Relaxed structures from a DFT study of Pb on Al's site in GaAl3P4 (P-43m)

They can include metastable forms and reference structures, such as a clean host or a free molecule. Learned potentials proposed many of the starting structures, and made any amorphous part.

A periodic cell (Al17Ga6P24Pb, charge +1), relaxed in r2SCAN with forces of up to 0.14 eV/Å left:
48
Lattice="-5.4726 -5.4726 5.4726 -5.4726 5.4726 5.4726 -5.4726 0 -10.9453" pbc="T T T"
P -6.965 1.24 -6.714
Al -8.168 -2.712 -5.51
Ga -5.447 -0.047 -5.423
Al -8.251 2.759 -5.435
P -9.452 -4.235 -4.235
P -6.842 -1.392 -4.075
P -9.592 1.361 -4.09
P -4.1 1.363 -4.097
Pb -10.945 -2.749 -2.741
Al -5.464 -2.737 -2.708
Al -8.164 0.043 -2.748
Al -2.737 -0.011 -2.736
Al -10.946 2.742 -2.737
P -4.104 -1.361 -1.362
P -12.3 1.363 -1.383
P -6.825 1.389 -1.359
P -9.579 4.097 -1.366
P -9.459 -1.253 -1.247
Al -8.165 -2.761 0.047
Ga -5.473 -0.004 -0.003
Al -8.206 2.74 0.004
Ga -10.959 0.049 0.05
P -12.298 -1.383 1.365
P -6.831 -1.357 1.386
P -9.57 1.393 1.39
P -4.111 1.367 1.364
P -6.845 4.111 1.363
Al -10.934 -2.741 2.734
Al -5.486 -2.74 2.738
Al -8.21 0.005 2.736
Al -2.781 -0.041 2.708
Al -5.485 2.735 2.709
Al -13.64 -0.042 2.766
P -6.847 -4.109 4.098
P -9.591 -1.355 4.087
P -4.124 -1.383 4.109
P -12.31 1.366 4.109
P -6.852 1.394 4.084
P -4.106 4.079 4.076
Al -8.257 -2.761 5.424
Ga -5.463 0.049 5.423
Ga -5.502 5.424 5.423
Ga -10.948 -0.003 5.477
Al -8.216 2.741 5.469
P -6.963 -1.253 6.717
P -9.595 1.388 6.833
P -6.843 4.097 6.841
Al -8.257 0.042 8.222

A periodic cell (Al17Ga6P24Pb, charge -1), relaxed in r2SCAN with forces of up to 0.10 eV/Å left:
48
Lattice="-5.4726 -5.4726 5.4726 -5.4726 5.4726 5.4726 -5.4726 0 -10.9453" pbc="T T T"
P -6.84 -1.361 -9.573
Al -8.231 -0.029 -8.184
P -9.594 -1.386 -6.803
P -6.931 1.251 -6.735
Al -8.145 -2.755 -5.509
Al -8.214 2.73 -5.481
Ga -5.475 -0.028 -5.441
P -9.273 -4.422 -4.372
P -6.855 -1.381 -4.064
P -4.069 1.345 -4.104
P -9.573 1.375 -4.105
Pb -10.872 -2.713 -2.918
Al -10.914 2.754 -2.758
Al -5.477 -2.715 -2.7
Al -8.181 0.046 -2.709
Al -2.716 -0.003 -2.725
P -6.849 -4.09 -1.362
P -4.102 -1.353 -1.358
P -12.26 1.388 -1.413
P -6.805 1.408 -1.366
P -9.562 4.11 -1.369
P -9.423 -1.205 -1.185
Al -8.174 -2.714 0.048
Ga -10.937 0.047 0.041
Ga -5.471 0.008 0.007
Al -8.203 2.751 -0.002
P -12.26 -1.425 1.348
P -6.836 -1.33 1.417
P -9.581 1.437 1.4
P -4.084 1.36 1.355
P -6.83 4.118 1.355
Al -10.91 -2.755 2.702
Al -13.599 -0.073 2.733
Al -8.223 0.044 2.74
Al -5.46 2.734 2.675
Al -5.506 -2.7 2.773
P -4.096 4.065 4.036
P -6.846 -4.097 4.125
P -9.609 -1.348 4.054
P -6.85 1.44 4.063
Al -8.261 -2.7 5.428
Ga -5.498 0.069 5.426
Ga -5.459 5.401 5.41
Ga -10.94 0.025 5.469
Al -8.216 2.754 5.485
P -7.108 -1.102 6.63
P -9.635 1.445 6.853
Al -8.267 0.086 8.211

A periodic cell (Al17Ga6P24Pb, atomic moments summing to 0.5 μB), relaxed in r2SCAN:
48
Lattice="-5.4726 -5.4726 5.4726 -5.4726 5.4726 5.4726 -5.4726 0 -10.9453" pbc="T T T"
P -6.999 1.192 -6.682
Al -8.168 -2.736 -5.501
Ga -5.465 -0.056 -5.417
Al -8.25 2.737 -5.447
P -9.409 -4.291 -4.271
P -6.851 -1.4 -4.059
P -9.597 1.365 -4.087
P -4.093 1.355 -4.102
Pb -10.94 -2.749 -2.746
Al -5.474 -2.736 -2.695
Al -8.168 0.049 -2.734
Al -2.737 -0.015 -2.735
Al -10.945 2.744 -2.738
P -6.848 -4.108 -1.36
P -4.107 -1.363 -1.356
P -12.294 1.367 -1.39
P -6.814 1.404 -1.365
P -9.578 4.101 -1.368
P -9.42 -1.211 -1.205
Al -8.167 -2.741 0.05
Ga -10.951 0.05 0.049
Ga -5.476 0.003 0.001
Al -8.209 2.742 -0.001
P -12.288 -1.404 1.353
P -6.829 -1.35 1.402
P -1.37 -1.371 1.37
P -9.578 1.411 1.397
P -4.101 1.363 1.362
P -6.842 4.11 1.357
Al -10.922 -2.74 2.72
Al -13.63 -0.055 2.745
Al -2.787 -0.052 2.731
Al -8.21 0.023 2.736
Al -5.476 2.735 2.695
Al -5.498 -2.738 2.754
P -6.855 -4.115 4.104
P -9.593 -1.351 4.071
P -4.132 -1.401 4.122
P -6.845 1.411 4.077
P -4.1 4.071 4.06
Al -8.257 -2.741 5.425
Ga -5.473 0.048 5.425
Ga -5.484 5.416 5.417
Ga -10.946 0.002 5.472
Al -8.213 2.743 5.476
P -7.008 -1.209 6.68
P -9.609 1.405 6.839
Al -8.257 0.049 8.209

A periodic cell (Al17Ga6P24Pb, charge -1), relaxed in r2SCAN:
48
Lattice="-5.4726 -5.4726 5.4726 -5.4726 5.4726 5.4726 -5.4726 0 -10.9453" pbc="T T T"
P -7.031 1.155 -6.657
Al -8.171 -2.76 -5.494
Al -8.245 2.715 -5.454
Ga -5.489 -0.059 -5.418
P -9.367 -4.346 -4.31
P -4.086 1.345 -4.109
P -9.6 1.369 -4.082
P -6.861 -1.404 -4.046
Pb -10.933 -2.736 -2.756
Al -5.486 -2.733 -2.683
Al -2.737 -0.018 -2.734
Al -8.17 0.055 -2.714
Al -10.944 2.743 -2.738
P -6.857 -4.113 -1.355
P -4.108 -1.368 -1.353
P -12.287 1.371 -1.394
P -6.798 1.415 -1.367
P -9.577 4.103 -1.367
P -9.371 -1.164 -1.157
Ga -10.934 0.049 0.046
Ga -5.476 0.001 0.006
Al -8.212 2.74 -0.006
Al -8.167 -2.72 0.053
P -12.279 -1.414 1.344
P -1.371 -1.37 1.369
P -6.823 -1.35 1.422
P -9.583 1.429 1.41
P -4.092 1.357 1.359
P -6.841 4.105 1.354
Al -10.916 -2.742 2.701
Al -13.63 -0.064 2.724
Al -8.213 0.034 2.737
Al -5.465 2.735 2.684
Al -5.505 -2.736 2.774
Al -2.787 -0.06 2.752
P -4.091 4.063 4.045
P -6.863 -4.122 4.112
P -9.6 -1.353 4.051
P -4.139 -1.411 4.134
P -6.842 1.427 4.066
Al -8.257 -2.72 5.425
Ga -5.493 0.049 5.43
Ga -5.463 5.408 5.413
Ga -10.945 0.001 5.467
Al -8.212 2.74 5.482
P -7.065 -1.158 6.637
P -9.626 1.417 6.844
Al -8.257 0.058 8.194

A periodic cell (Al35Ga12P48Pb, charge +1), relaxed in r2SCAN:
96
Lattice="5.4726 10.9453 5.4726 5.4726 5.4726 -10.9453 -5.4726 10.9453 -5.4726" pbc="T T T"
P 1.367 15.047 -12.314
Al 2.741 13.687 -10.94
Ga 0.021 16.379 -10.902
Al 2.779 19.129 -10.898
P 3.981 9.698 -9.705
P 1.353 12.332 -9.588
P 6.839 12.318 -9.575
P -1.38 15.038 -9.564
P 4.104 15.053 -9.576
P 1.369 17.786 -9.565
P 4.115 20.534 -9.564
Pb 5.471 8.228 -8.21
Al 2.693 10.991 -8.19
Al 0.002 13.684 -8.207
Al 5.473 13.689 -8.209
Al 2.741 16.412 -8.199
Al 5.471 19.149 -8.21
Al -0.001 19.154 -8.198
Al 2.735 21.888 -8.196
Al 5.473 24.62 -8.21
P -1.355 12.305 -6.86
P 6.827 20.531 -6.856
P 1.37 9.575 -6.844
P 4.104 12.32 -6.843
P 1.368 15.047 -6.841
P 6.84 15.052 -6.842
P 4.101 17.792 -6.844
P 1.366 20.521 -6.839
P 4.1 23.267 -6.843
P 3.989 6.733 -6.731
P 6.96 9.698 -6.715
Ga 0.005 10.95 -5.471
Al -2.692 13.701 -5.514
Al 2.736 13.687 -5.468
Al 8.204 13.686 -5.475
Ga 0.005 16.42 -5.475
Ga 5.465 16.416 -5.476
Al 8.164 19.127 -5.519
Al 2.734 19.153 -5.473
Ga 5.464 21.892 -5.475
Al 2.697 8.231 -5.424
Ga 5.454 11.001 -5.417
P -3.993 12.203 -4.215
P 1.357 6.833 -4.084
P -1.358 9.568 -4.119
P 4.107 9.58 -4.097
P 1.375 12.314 -4.104
P 6.852 12.34 -4.074
P -1.366 15.049 -4.102
P 4.104 15.05 -4.103
P 9.579 15.047 -4.105
P 1.373 17.782 -4.107
P 6.835 17.789 -4.103
P 4.105 20.52 -4.109
Al 8.165 16.375 -2.759
Al -2.691 16.463 -2.754
Al 0.011 19.155 -2.754
Al 2.739 5.473 -2.729
Al 0.002 8.216 -2.737
Al -2.694 10.904 -2.713
Al 2.732 10.944 -2.728
Al 0.009 13.681 -2.738
Al 5.457 13.686 -2.72
Al 2.735 16.413 -2.737
Al 5.465 19.155 -2.736
Al 2.738 21.887 -2.748
P 1.365 4.103 -1.37
P 4.099 6.843 -1.367
P -1.387 6.864 -1.395
P 1.366 9.576 -1.367
P -1.365 12.319 -1.372
P 4.095 12.312 -1.368
P 1.368 15.049 -1.371
P 6.826 15.042 -1.355
P -1.351 17.811 -1.365
P 4.102 17.787 -1.375
P 1.38 20.51 -1.388
Ga 0.017 5.525 -0.052
Al 2.738 8.213 0
Ga 0.006 10.945 0.005
Ga 5.47 10.946 -0.001
Al 2.734 13.682 -0.001
Al 8.203 13.675 0.003
Ga 0.007 16.419 -0.003
Ga 5.463 16.421 0.003
Al 2.737 19.147 -0.006
P 4.105 9.576 1.366
P 1.37 12.318 1.37
P 6.839 12.313 1.371
P 4.101 15.048 1.367
P 1.369 17.792 1.366
Al 2.732 10.937 2.727
Al 5.472 13.682 2.727
Al 2.732 16.415 2.724
P 4.101 12.314 4.09
Ga 5.45 10.903 5.424

A periodic cell (Al35Ga12P48Pb, charge -1), relaxed in r2SCAN:
96
Lattice="5.4726 10.9453 5.4726 5.4726 5.4726 -10.9453 -5.4726 10.9453 -5.4726" pbc="T T T"
Al 0.005 13.693 -13.685
P 4.079 12.32 -12.317
P 1.362 15.08 -12.325
Ga 0.01 10.944 -10.95
Al 2.726 13.692 -10.963
Ga -0.043 16.373 -10.897
Al 2.758 19.186 -10.93
P 4.012 9.67 -9.673
P 1.382 12.323 -9.597
P 4.099 15.053 -9.589
P 1.362 17.795 -9.6
P 4.13 20.525 -9.556
P -1.373 14.996 -9.531
Al 0.012 8.202 -8.209
Al -2.715 10.939 -8.212
Al 2.731 10.955 -8.222
Al 0.036 13.656 -8.225
Al 5.471 13.684 -8.218
Al 2.729 16.423 -8.229
Al 5.482 19.149 -8.208
Al 2.741 21.894 -8.209
Al 8.204 21.882 -8.208
Pb 5.532 8.024 -8.14
P -1.312 12.307 -6.892
P 1.378 15.049 -6.861
P 4.104 17.781 -6.858
P 6.834 20.51 -6.853
P 1.375 9.577 -6.845
P 4.102 12.322 -6.85
P 6.844 15.045 -6.845
P 1.37 20.521 -6.849
P 4.109 23.264 -6.845
P 7.004 9.785 -6.697
P 3.784 6.602 -6.577
Al -2.67 13.683 -5.556
Ga 0.006 5.467 -5.457
Ga -0.002 10.935 -5.483
Al 2.734 13.681 -5.485
Al 8.221 13.685 -5.468
Ga 0.005 16.412 -5.496
Ga 5.472 16.414 -5.475
Al 2.748 19.152 -5.487
Al 8.203 19.151 -5.487
Al 2.734 24.613 -5.465
Al 2.66 8.208 -5.403
Ga 5.485 11 -5.441
P -3.835 12.096 -4.393
P -1.322 9.528 -4.115
P 4.099 9.587 -4.113
P 1.365 12.317 -4.112
P 6.846 12.353 -4.065
P 4.101 15.038 -4.108
P -1.372 15.06 -4.123
P 9.582 15.066 -4.107
P 1.387 17.767 -4.137
P 6.846 17.776 -4.104
P 4.116 20.514 -4.114
P 1.33 6.831 -4.044
Al 5.47 8.213 -2.752
Al -2.685 10.897 -2.779
Al -0.01 13.685 -2.751
Al 0.034 19.138 -2.776
Al 2.734 5.458 -2.74
Al -0.017 8.184 -2.712
Al 2.716 10.93 -2.744
Al 5.433 13.659 -2.711
Al 8.136 16.346 -2.715
Al 2.741 16.408 -2.743
Al -2.697 16.47 -2.741
P 1.366 4.107 -1.375
P 4.101 6.846 -1.385
P 1.354 9.572 -1.372
P -1.388 12.323 -1.387
P 4.067 12.289 -1.366
P 1.365 15.047 -1.376
P -1.33 17.829 -1.381
P 4.112 17.774 -1.377
P 1.397 20.472 -1.424
P 6.787 14.991 -1.349
Ga 0.03 21.835 -0.072
Ga -0.011 5.485 -0.012
Al 2.732 8.21 -0.011
Ga 5.471 10.941 -0.002
Ga -0.01 10.952 -0.013
Al 2.726 13.676 0.001
Ga 0.002 16.425 -0.005
Al 2.751 19.14 -0.008
P 1.369 6.851 1.358
P 4.108 9.565 1.359
P 1.366 12.305 1.368
P 6.843 12.301 1.374
P 4.095 15.04 1.371
P 1.374 17.789 1.369
Al 2.742 10.934 2.73
Al 5.476 13.676 2.736
P 4.106 12.304 4.094

A periodic cell (Al35Ga12P48Pb, atomic moments summing to 0.5 μB), relaxed in r2SCAN:
96
Lattice="5.4726 10.9453 5.4726 5.4726 5.4726 -10.9453 -5.4726 10.9453 -5.4726" pbc="T T T"
Al -0.002 13.681 -13.68
P 4.079 12.339 -12.335
P 1.362 15.055 -12.313
P 4.091 17.788 -12.319
Al 2.729 13.684 -10.943
Ga -0.01 16.372 -10.895
Ga 5.468 16.419 -10.945
Al 2.766 19.151 -10.902
P 3.95 9.731 -9.73
P 1.352 12.335 -9.585
P 6.838 12.318 -9.572
P 4.103 15.047 -9.577
P 1.362 17.783 -9.57
P 6.836 17.779 -9.567
P 4.12 20.528 -9.555
P -1.388 15.022 -9.544
Al 0 8.205 -8.206
Pb 5.477 8.184 -8.204
Al 2.696 10.98 -8.205
Al 0.005 13.68 -8.213
Al 5.466 13.679 -8.203
Al 2.732 16.408 -8.208
Al 5.467 19.147 -8.208
Al 2.733 21.887 -8.198
Al 8.202 21.886 -8.213
P -1.336 12.305 -6.875
P 6.818 20.521 -6.863
P 1.371 9.573 -6.838
P 4.096 12.313 -6.836
P 1.365 15.044 -6.842
P 6.838 15.045 -6.839
P 4.099 17.78 -6.848
P 1.365 20.517 -6.837
P 4.098 23.263 -6.841
P 3.916 6.678 -6.669
P 6.995 9.746 -6.682
Ga -0.007 5.474 -5.461
Ga -0.003 10.941 -5.474
Al -2.687 13.678 -5.527
Al 2.731 13.681 -5.468
Al 8.208 13.682 -5.465
Ga -0.002 16.411 -5.475
Ga 5.466 16.412 -5.47
Al 2.739 19.148 -5.477
Al 8.169 19.146 -5.509
Ga 5.47 21.89 -5.475
Al 2.683 8.206 -5.416
Ga 5.469 10.994 -5.418
P -3.926 12.146 -4.285
P 1.343 6.829 -4.062
P -1.34 9.546 -4.114
P 4.096 9.579 -4.1
P 1.368 12.308 -4.102
P 6.843 12.346 -4.061
P -1.374 15.046 -4.105
P 4.098 15.044 -4.1
P 9.576 15.055 -4.103
P 1.375 17.774 -4.117
P 6.839 17.782 -4.101
P 4.108 20.515 -4.109
Al 0.019 19.145 -2.759
Al 2.731 5.464 -2.727
Al -0.005 8.202 -2.727
Al 5.466 8.209 -2.733
Al -2.694 10.893 -2.741
Al 2.722 10.933 -2.727
Al -0.002 13.676 -2.737
Al 5.444 13.677 -2.711
Al 2.732 16.411 -2.736
Al 8.153 16.364 -2.731
Al -2.695 16.461 -2.737
Al 2.746 21.884 -2.743
P 1.361 4.1 -1.365
P 4.1 6.839 -1.372
P 1.359 9.568 -1.361
P 4.079 12.304 -1.364
P 1.364 15.045 -1.368
P -1.344 17.82 -1.368
P 4.101 17.781 -1.373
P 1.386 20.491 -1.407
P 6.803 15.021 -1.348
Ga 0.003 21.838 -0.054
Ga -0.002 5.518 -0.041
Al 2.735 8.204 0.001
Ga 5.465 10.943 0.001
Al 2.724 13.674 0.007
Al 8.2 13.672 0.008
Ga 0.001 16.421 0.001
Al 2.74 19.146 -0.004
P 4.103 9.569 1.368
P 6.838 12.304 1.374
P 4.095 15.043 1.37
P 1.369 17.791 1.37
Al 2.736 10.933 2.737
Al 5.47 13.677 2.734
P 4.101 12.31 4.1

A periodic cell (Al17Ga6P24Pb, charge +1), relaxed in HSE06:
48
Lattice="-5.4726 -5.4726 5.4726 -5.4726 5.4726 5.4726 -5.4726 0 -10.9453" pbc="T T T"
P -6.952 1.255 -6.73
Al -8.172 -2.716 -5.507
Ga -5.447 -0.045 -5.428
Al -8.249 2.757 -5.437
P -9.468 -4.219 -4.216
P -6.845 -1.388 -4.079
P -9.59 1.363 -4.091
P -4.101 1.364 -4.096
Pb -10.946 -2.742 -2.738
Al -5.467 -2.737 -2.713
Al -8.167 0.043 -2.747
Al -2.738 -0.01 -2.736
Al -10.947 2.74 -2.737
P -6.84 -4.105 -1.365
P -4.103 -1.366 -1.366
P -12.303 1.364 -1.381
P -6.828 1.387 -1.36
P -9.577 4.095 -1.369
P -9.469 -1.265 -1.259
Al -8.168 -2.76 0.046
Ga -10.958 0.045 0.047
Ga -5.471 -0.005 -0.004
Al -8.206 2.741 0.005
P -12.302 -1.383 1.366
P -6.834 -1.359 1.385
P -9.57 1.391 1.388
P -4.109 1.367 1.365
P -6.845 4.108 1.366
Al -10.936 -2.74 2.736
Al -5.485 -2.739 2.737
Al -8.211 0.005 2.736
Al -2.778 -0.038 2.709
Al -5.483 2.735 2.713
Al -13.643 -0.039 2.764
P -6.847 -4.108 4.097
P -9.587 -1.359 4.088
P -4.119 -1.383 4.107
P -6.852 1.392 4.085
P -4.103 4.083 4.079
Al -8.253 -2.76 5.427
Ga -5.462 0.045 5.424
Ga -5.501 5.427 5.426
Ga -10.949 -0.005 5.476
Al -8.216 2.741 5.469
P -6.951 -1.264 6.731
P -9.593 1.387 6.833
P -6.844 4.096 6.842
Al -8.254 0.042 8.221

A periodic cell (Al17Ga6P24Pb, charge -1), relaxed in HSE06:
48
Lattice="-5.4726 -5.4726 5.4726 -5.4726 5.4726 5.4726 -5.4726 0 -10.9453" pbc="T T T"
P -6.84 -1.361 -9.573
Al -8.231 -0.029 -8.184
P -9.594 -1.386 -6.803
P -6.931 1.251 -6.735
Al -8.145 -2.755 -5.509
Al -8.214 2.73 -5.481
Ga -5.475 -0.028 -5.441
P -9.273 -4.422 -4.372
P -6.855 -1.381 -4.064
P -4.069 1.345 -4.104
P -9.573 1.375 -4.105
Pb -10.872 -2.713 -2.918
Al -10.914 2.754 -2.758
Al -5.477 -2.715 -2.7
Al -8.181 0.046 -2.709
Al -2.716 -0.003 -2.725
P -6.849 -4.09 -1.362
P -4.102 -1.353 -1.358
P -12.26 1.388 -1.413
P -6.805 1.408 -1.366
P -9.562 4.11 -1.369
P -9.423 -1.205 -1.185
Al -8.174 -2.714 0.048
Ga -10.937 0.047 0.041
Ga -5.471 0.008 0.007
Al -8.203 2.751 -0.002
P -12.26 -1.425 1.348
P -6.836 -1.33 1.417
P -9.581 1.437 1.4
P -4.084 1.36 1.355
P -6.83 4.118 1.355
Al -10.91 -2.755 2.702
Al -13.599 -0.073 2.733
Al -8.223 0.044 2.74
Al -5.46 2.734 2.675
Al -5.506 -2.7 2.773
P -4.096 4.065 4.036
P -6.846 -4.097 4.125
P -9.609 -1.348 4.054
P -6.85 1.44 4.063
Al -8.261 -2.7 5.428
Ga -5.498 0.069 5.426
Ga -5.459 5.401 5.41
Ga -10.94 0.025 5.469
Al -8.216 2.754 5.485
P -7.108 -1.102 6.63
P -9.635 1.445 6.853
Al -8.267 0.086 8.211

A periodic cell (Al17Ga6P24Pb, net moment 1 μB), relaxed in HSE06:
48
Lattice="-5.4726 -5.4726 5.4726 -5.4726 5.4726 5.4726 -5.4726 0 -10.9453" pbc="T T T"
P -7.002 1.196 -6.683
Al -8.172 -2.741 -5.498
Ga -5.474 -0.054 -5.422
Al -8.25 2.732 -5.444
P -9.423 -4.276 -4.261
P -6.853 -1.399 -4.058
P -9.6 1.365 -4.083
P -4.096 1.354 -4.106
Pb -10.947 -2.747 -2.737
Al -5.477 -2.737 -2.695
Al -8.17 0.049 -2.728
Al -2.738 -0.01 -2.736
Al -10.948 2.741 -2.736
P -6.852 -4.111 -1.359
P -4.106 -1.364 -1.36
P -12.294 1.366 -1.388
P -6.809 1.402 -1.364
P -9.579 4.102 -1.368
P -9.419 -1.215 -1.21
Al -8.169 -2.736 0.049
Ga -10.94 0.047 0.044
Ga -5.472 -0.002 0.003
Al -8.208 2.743 -0.003
P -12.29 -1.398 1.351
P -6.827 -1.353 1.404
P -1.37 -1.37 1.369
P -9.576 1.412 1.399
P -4.097 1.362 1.361
P -6.842 4.11 1.36
Al -10.927 -2.738 2.716
Al -13.64 -0.05 2.738
Al -2.784 -0.051 2.736
Al -8.211 0.022 2.738
Al -5.471 2.736 2.696
Al -5.495 -2.738 2.757
P -6.853 -4.117 4.106
P -9.593 -1.356 4.069
P -4.132 -1.399 4.124
P -6.845 1.413 4.075
P -4.095 4.073 4.06
Al -8.25 -2.736 5.427
Ga -5.482 0.047 5.429
Ga -5.476 5.419 5.421
Ga -10.947 -0.003 5.469
Al -8.214 2.743 5.477
P -7.001 -1.215 6.686
P -9.612 1.401 6.839
Al -8.251 0.048 8.202

A periodic cell (Al17Ga6P24Pb, charge +1), relaxed in DD-RSH-CAM with forces of up to 0.15 eV/Å left:
48
Lattice="-5.4726 -5.4726 5.4726 -5.4726 5.4726 5.4726 -5.4726 0 -10.9453" pbc="T T T"
P -6.947 1.261 -6.738
Al -8.174 -2.717 -5.502
Ga -5.448 -0.046 -5.428
Al -8.247 2.755 -5.444
P -9.472 -4.212 -4.206
P -6.848 -1.393 -4.072
P -9.586 1.368 -4.09
P -4.099 1.366 -4.094
P -12.318 4.096 -4.098
Pb -10.946 -2.739 -2.738
Al -5.466 -2.738 -2.711
Al -8.171 0.04 -2.746
Al -2.739 -0.011 -2.736
Al -10.947 2.738 -2.737
P -6.845 -4.101 -1.366
P -4.1 -1.369 -1.366
P -12.307 1.368 -1.383
P -6.831 1.39 -1.366
P -9.575 4.095 -1.376
P -9.472 -1.273 -1.265
Al -8.171 -2.758 0.045
Ga -10.959 0.044 0.046
Ga -5.473 -0.004 -0.004
Al -8.207 2.742 0.001
P -12.304 -1.389 1.366
P -6.838 -1.362 1.389
P -9.568 1.395 1.389
P -4.104 1.37 1.367
P -6.848 4.106 1.366
Al -10.935 -2.739 2.735
Al -5.486 -2.738 2.738
Al -8.211 0.007 2.737
Al -2.778 -0.037 2.712
Al -5.483 2.735 2.709
Al -13.641 -0.038 2.761
P -6.85 -4.106 4.094
P -9.582 -1.364 4.086
P -4.116 -1.389 4.106
P -6.853 1.396 4.083
P -4.101 4.079 4.073
Al -8.25 -2.759 5.43
Ga -5.461 0.044 5.426
Ga -5.5 5.428 5.427
Ga -10.947 -0.004 5.474
Al -8.214 2.741 5.472
P -6.948 -1.272 6.738
P -9.591 1.389 6.84
Al -8.25 0.04 8.22

A periodic cell (Al17Ga6P24Pb, charge -1), relaxed in DD-RSH-CAM:
48
Lattice="-5.4726 -5.4726 5.4726 -5.4726 5.4726 5.4726 -5.4726 0 -10.9453" pbc="T T T"
P -6.841 -1.364 -9.571
Al -8.23 -0.033 -8.182
P -9.592 -1.393 -6.805
P -6.934 1.253 -6.736
Al -8.141 -2.753 -5.508
Al -8.215 2.729 -5.479
Ga -5.474 -0.03 -5.437
P -9.271 -4.416 -4.365
P -6.856 -1.386 -4.057
P -9.568 1.375 -4.101
Pb -10.868 -2.713 -2.921
Al -10.912 2.753 -2.762
Al -5.475 -2.713 -2.694
Al -8.181 0.044 -2.708
Al -2.716 -0.006 -2.724
P -6.846 -4.09 -1.362
P -4.098 -1.353 -1.351
P -12.266 1.395 -1.423
P -6.814 1.418 -1.375
P -9.561 4.108 -1.374
P -9.423 -1.208 -1.184
Al -8.167 -2.713 0.047
Ga -10.949 0.05 0.04
Ga -5.478 0.016 0.004
Al -8.211 2.747 -0.002
P -6.839 4.121 1.344
P -9.533 -4.124 1.37
P -12.262 -1.435 1.353
P -6.837 -1.33 1.421
P -9.585 1.434 1.405
P -4.08 1.359 1.361
Al -10.904 -2.757 2.702
Al -13.593 -0.075 2.734
Al -8.216 0.052 2.742
Al -5.465 2.741 2.663
Al -5.51 -2.699 2.775
P -9.601 -1.349 4.044
P -4.096 4.053 4.032
P -6.853 -4.094 4.122
P -6.835 1.443 4.061
Al -8.268 -2.702 5.426
Ga -5.497 0.061 5.433
Ga -5.458 5.401 5.406
Ga -10.93 0.025 5.467
Al -8.208 2.75 5.482
P -7.124 -1.105 6.637
P -9.632 1.456 6.856
Al -8.28 0.09 8.214

A periodic cell (Al17Ga6P24Pb, net moment 1 μB), relaxed in DD-RSH-CAM:
48
Lattice="-5.4726 -5.4726 5.4726 -5.4726 5.4726 5.4726 -5.4726 0 -10.9453" pbc="T T T"
P -7.003 1.192 -6.685
Al -8.17 -2.741 -5.498
Ga -5.464 -0.058 -5.418
Al -8.251 2.732 -5.446
P -9.416 -4.281 -4.259
P -6.853 -1.404 -4.057
P -9.593 1.37 -4.078
P -4.089 1.359 -4.099
Pb -10.946 -2.74 -2.736
Al -5.474 -2.736 -2.695
Al -8.165 0.049 -2.73
Al -2.739 -0.015 -2.736
Al -10.947 2.742 -2.736
P -6.852 -4.105 -1.362
P -4.105 -1.365 -1.358
P -12.3 1.37 -1.394
P -6.818 1.411 -1.369
P -9.572 4.097 -1.374
P -9.412 -1.212 -1.207
Ga -10.95 0.047 0.047
Ga -5.478 0.005 0
Al -8.21 2.743 0.001
Al -8.165 -2.738 0.051
P -12.294 -1.409 1.358
P -6.831 -1.354 1.407
P -1.376 -1.375 1.375
P -9.576 1.412 1.399
P -4.098 1.366 1.365
P -6.844 4.108 1.359
Al -10.922 -2.738 2.72
Al -13.631 -0.052 2.742
Al -2.789 -0.052 2.733
Al -8.21 0.025 2.735
Al -5.477 2.735 2.696
Al -5.499 -2.74 2.753
P -6.861 -4.113 4.1
P -9.588 -1.352 4.067
P -4.127 -1.41 4.116
P -6.846 1.411 4.076
P -4.097 4.067 4.058
Al -8.258 -2.739 5.424
Ga -5.47 0.046 5.425
Ga -5.483 5.416 5.418
Ga -10.944 0.003 5.471
Al -8.211 2.744 5.474
P -7.012 -1.211 6.681
P -9.603 1.409 6.841
Al -8.258 0.049 8.205
